First-principles data

With r2SCAN, we obtain for Ge1 O6 Sn2 (P-421m, tetragonal) a bulk elastic modulus of 213 GPa. Calculations on Al1 As4 K4 Nb1 (I222, orthorhombic) with r2SCAN+rVV10 yield a bulk elastic modulus of 27 GPa.